isolated neutral Zn–Cs atom pair, lowest electronic state found, positive if the Cs end is positive
functional: scalar-relativistic r2SCAN
dipole moment at R = 3.5 Å: 0.89 D
dipole moment at R = 3.75 Å: 1.29 D

non-crystalline SiO₂ with 4.1 surface OH groups per square nanometer, reaction O-[C4H12NSi]* + HfI4 → O-HfI3* + [C4H12NSi]I at a full inhibitor layer of bis(dimethylamino)dimethylsilane (bound by SiMe2(NMe2)2 + H* → SiC4H12N* + C2H7N; 2.1 per nm²), 1.45 nm² cell
functional: r2SCAN+rVV10
remark: not checked against measurements; one patch of a glass that a learned potential made; the slab has a lower form
ΔE‡ relative to the separated reactants: 1.05 eV
reaction barrier from the adsorbed state: 1.70 eV
reaction energy with the products still adsorbed, referenced to the separated reactants: 0.62 eV
reaction energy from the separated reactants to the separated products: 0.15 eV

rhombohedral ZnInGaO₄ in No. 160, point defect Gd_Zn
functional: DD-RSH-CAM + a hydrogenic model with r2SCAN's band mass
remark: the host's gap may be too wide; this method missed its lab check; 4f levels left out
trap level Et − Ev (+/0): 4.44 eV
donor ionization energy (+/0): 0.03 eV

initially bare GaN(10-10), after adsorbing 3.0 HCl per nm², 0.99 nm² cell
functional: RPBE//r2SCAN+rVV10
vacuum potential energy step change from the unmodified surface, relative to the deep-slab potential: 1.14 eV

step with initial state SiC* and final state C* + Si* on Ir (211)
functional: RPBE//rev-vdW-DF2
remark: not checked against measurements
energy of reaction with all species adsorbed separately: -0.89 eV

HfO₂:Gd (Pca2₁, 12.5% cation-site substitution, 3.12% of O sites vacant for charge balance), (001) film at -2% biaxial strain, one quasi-random Hf28Gd4O62 cell, single domain, axis 1 the long one and 3 along the polarization as counted from fluorite
functional: DFT-PBEsol
remark: not checked against measurements
piezoelectric stress constant e31: 0.00 C/m²
piezoelectric stress constant e32: -1.19 C/m²
piezoelectric stress constant e15: 0.33 C/m²
piezoelectric stress constant e24: 0.84 C/m²

binding of neutral C₃H₄O₄ to [Hf(C₃H₂O₄)(OH)₂(H₂O)₃] in water yielding [Hf(C₃H₂O₄)₂(H₂O)₃] and 2 H₂O, ligand, in any protonation state: malonate
functional: ωB97M-V/SMD//B3LYP-D4 with no outer waters
remark: not checked against measurements, and ωB97M-V/SMD's mean absolute error on binding constants is 8.1 log units
log10 equilibrium constant (25 °C): 7.1
standard reaction Gibbs energy at 25 °C: -40.3 kJ/mol

TiN(111) covered by a complete O layer continuing the N sublattice, with H on one third of the O atoms, reaction O-H* + Mo(cht)(CO)3 → O-Mo(CO)3(cht·H)* (Mo(cht)(CO)3 = tricarbonyl(cycloheptatriene)molybdenum), 0.93 nm² cell, gas at 10 Pa
functional: transition-state theory on optB88-vdW//r2SCAN+rVV10
remark: r2SCAN+rVV10 missed its lab check on sticking probabilities; a higher saddle may lie on the way; a lower path may exist; a structure isn't fully relaxed; crowded by its periodic images; the product can fall back, so it assumes a further step that takes 1 s; with estimated vibrations
log10 of the net turnover frequency in s⁻¹ at 150 °C, neglecting competing reactions: -4.5
log10 of the net turnover frequency in s⁻¹ at 250 °C, neglecting competing reactions: -6.3
log10 of the net turnover frequency in s⁻¹ at 350 °C, neglecting competing reactions: -7.6
log10 of the net turnover frequency in s⁻¹ at 450 °C, neglecting competing reactions: -8.5

COS adsorbed on the clean Rh(111) surface, coverage 1.01 per nm², intact
functional: rev-vdW-DF2
remark: the same calculation in r2SCAN+rVV10 missed its lab check; at best metastable, as a reacted form is lower in r2SCAN+rVV10
adsorption energy, negative when adsorption is favourable: -0.68 eV

MgF2 in P42/mnm, (110) surface, rutile-type structure, 16.3 Å slab, relaxed in the 1×1 cell, cut between atomic planes 0.69 Å apart, with F outermost on both sides, for the outermost F atom
functional: DFT-r2SCAN
outward displacement from the ideal bulk position: 0.02 Å
lateral displacement relative to the bulk-terminated position: 0.00 Å
net Bader charge: -0.85 e
shortest fluorine-magnesium distance: 1.891 Å

the reaction CH3C(CH2)OH* → CH2C(CH2)OH* + H* on Ni(111)
functional: r2SCAN+rVV10//rev-vdW-DF2
remark: the same calculation in rev-vdW-DF2 missed its lab check
Ea from the adsorbed reactant: 0.73 eV
ETS relative to the gas-phase reactant: -0.56 eV

initially bare Pt(111), after adsorbing 30.0 H per nm², 0.80 nm² cell
functional: r2SCAN+rVV10
remark: a rebuilt layer, which a real surface needn't reach; from a provisional projection; r2SCAN+rVV10's magnetism here may be an artefact
average back-bond ICOHP to Pt before surface modification (bonds that stay intact, surface Pt that receives 2 added H): -1.07 eV
mean ICOHP of the intact Pt–Pt back bonds after modification, for surface Pt bonded to 2 added H: -1.05 eV

bare Ru(0001) slab, reaction [C2H5O]* + Hf(MeCp)2Me(OMe) → Me* + [C2H5O]Hf(MeCp)2(OMe) (Hf(MeCp)2Me(OMe) = methoxo(methyl)bis(methylcyclopentadienyl)hafnium) at a full inhibitor layer of ethanol (bound by EtOH → C2H5O* + ½ H2; 5.7 per nm²), less one molecule per cell,, 1.57 nm² cell
functional: r2SCAN+rVV10
remark: an unconfirmed saddle
transition-state Hf–O distance (reacting atoms): 2.89 Å
transition-state Hf–C distance (reacting atoms): 2.81 Å
transition-state C–Ru distance (reacting atoms): 3.40 Å
transition-state O–Ru distance (reacting atoms): 2.14 Å

tetragonal Al₃Zr in No. 139, point defect v_Al, the 4d Al site, D023 structure
functional: r2SCAN + dilute-defect thermodynamics
remark: not checked against measurements
effective energy of formation of the defect at low temperature, stoichiometric crystal: 2.14 eV

one Ne atom on free-standing graphene with a ten-atom hole (two fused rings) whose 8 rim atoms each carry one H
functional: transition-state theory on r2SCAN+rVV10
remark: not checked against measurements; rough, by a factor of ten or more; no tunnelling
log10(rate/s⁻¹) for single-pore barrier crossing from the gas (p = 1 bar, T = 25 °C): 6.5
per-pore permeation prefactor as log₁₀(A/s⁻¹), from the free gas at 25 °C and 1 bar: 7.1
log10(rate/s⁻¹) for single-pore barrier crossing from the gas (p = 1 bar, T = 400 °C): 7.0
per-pore permeation prefactor as log₁₀(A/s⁻¹), from the free gas at 400 °C and 1 bar: 7.3

diamond cubic Si in Fd-3m, interstitial C next to interstitial O, charge 0, Cs symmetry, local vibrational mode: the 3rd highest of 5
functional: RPBE at r2SCAN's lattice
harmonic frequency calculated in the 64-atom host supercell with one k-point: 720 1/cm